Crystal  Space group  Functional  Remark  Total energy relative to the CaF₂-type structure [meV/atom]
anatase HfO₂  -  PBEsol  doubtful  -30.27
ZrO2  Pca21  LDA  doubtful: it includes the strain energy of another functional's geometry  -18.40